First-principles data

We ran r2SCAN meta-GGA on In$_{2}$Au$_{2}$Ba (space group Pnma, No. 62) and found that its Im ε$_{inter}$ at ħω = 3 eV is 8.8 and its Im ε$_{inter}$ at ħω = 5 eV is 5.1.